- monoclinic C₈H₁₂N₂NiO₄S₂ (space group #4): r2SCAN+rVV10 magnetic moment 0.07 μB per atom
- rhombohedral TlEuS₂ (space group #166): r2SCAN+rVV10 magnetic moment 0.00 μB per atom
- monoclinic CaZnF₅ (space group #15): r2SCAN meta-GGA magnetic moment 0.14 μB per atom
- cubic Cs₄Ag₃CuF₁₂ (space group #229): r2SCAN meta-GGA magnetic moment 0.00 μB per atom
- tetragonal KFe₂As₂ (space group #139): r2SCAN meta-GGA magnetic moment 0.00 μB per atom
- Pd5Pt7 (space group C2/m): r2SCAN meta-GGA magnetic moment 0.40 μB per atom
- tetragonal WCrB₂ (space group #119): r2SCAN meta-GGA magnetic moment 0.00 μB per atom
- Ti2Ir3Sn2 (space group R3m): r2SCAN meta-GGA magnetic moment 0.14 μB per atom